{"compound": "amorphous In-Ga-O with In:Ga = 1:1", "system": "O atom (neighbours In at 2.05 Å (which has 6 O), In at 2.05 Å (4 O), In at 2.14 Å (7 O), Ga at 2.25 Å (5 O); 3.05 Å from the defect) at an O vacancy (charge +1; the missing O was bonded to 3 In; nearest metals In at 2.0 Å, In at 2.0 Å, In at 2.4 Å, Ga at 3.2 Å and In at 3.5 Å)", "method": "LAK on r2SCAN geometries", "remark": "not checked against measurements; a learned potential made the glass; this form is never the stable one in HSE06", "isotropic hyperfine interaction constant of the ¹⁷O nucleus [MHz]": -58.6, "smallest-magnitude ¹⁷O A-tensor principal component [MHz]": -48.8, "¹⁷O hyperfine tensor eigenvalue of second-largest magnitude [MHz]": -49.0, "largest-magnitude principal value of the ¹⁷O hyperfine tensor [MHz]": -78.1}
{"compound": "low-density a-InGaZnO₄ (ρ = 5.53 g/cm³)", "system": "O atom (neighbours Ga at 1.92 Å (which has 4 O), Zn at 1.98 Å (4 O), In at 2.27 Å (4 O), In at 2.33 Å (6 O); 3.16 Å from the defect) at an O vacancy (charge +1; the missing O was bonded to 1 In, 1 Ga and 1 Zn; nearest metals In at 2.3 Å, Zn at 2.3 Å, Ga at 2.6 Å, Zn at 3.2 Å and Zn at 3.4 Å)", "method": "LAK on r2SCAN geometries", "remark": "not checked against measurements; a learned potential made the glass; it may ionize in a larger cell", "isotropic hyperfine interaction constant of the ¹⁷O nucleus [MHz]": -75.1, "smallest-magnitude ¹⁷O A-tensor principal component [MHz]": -67.5, "¹⁷O hyperfine tensor eigenvalue of second-largest magnitude [MHz]": -67.7, "largest-magnitude principal value of the ¹⁷O hyperfine tensor [MHz]": -90.1}
{"compound": "amorphous Ga-Zn-O with Ga:Zn = 2:1", "system": "O atom (neighbours Zn at 1.93 Å (which has 4 O), Ga at 1.96 Å (4 O), Zn at 2.04 Å (4 O), Zn at 2.19 Å (5 O); 3.26 Å from the defect) at an O vacancy (charge +1; the missing O was bonded to 1 Ga and 2 Zn; nearest metals Zn at 1.5 Å, Ga at 2.0 Å, Zn at 2.8 Å, Ga at 3.0 Å and Zn at 3.1 Å)", "method": "LAK on r2SCAN geometries", "remark": "not checked against measurements; a learned potential made the glass; this form is never the stable one in HSE06", "isotropic hyperfine interaction constant of the ¹⁷O nucleus [MHz]": -35.2, "smallest-magnitude ¹⁷O A-tensor principal component [MHz]": -24.6, "¹⁷O hyperfine tensor eigenvalue of second-largest magnitude [MHz]": -24.7, "largest-magnitude principal value of the ¹⁷O hyperfine tensor [MHz]": -56.4}
{"compound": "amorphous Ga₂O₃", "system": "O atom (neighbours Ga at 1.84 Å (which has 4 O), Ga at 1.87 Å (4 O), Ga at 2.22 Å (5 O); 2.76 Å from the defect) at an O vacancy holding one H (charge 0; as H on metal; the missing O was bonded to 3 Ga; nearest metals Ga at 1.8 Å, Ga at 2.0 Å, Ga at 2.1 Å, Ga at 3.2 Å and Ga at 3.4 Å)", "method": "LAK on r2SCAN geometries", "remark": "not checked against measurements; a learned potential made the glass; this form is never the stable one in HSE06", "isotropic hyperfine interaction constant of the ¹⁷O nucleus [MHz]": -33.4, "smallest-magnitude ¹⁷O A-tensor principal component [MHz]": -27.5, "¹⁷O hyperfine tensor eigenvalue of second-largest magnitude [MHz]": -27.7, "largest-magnitude principal value of the ¹⁷O hyperfine tensor [MHz]": -44.9}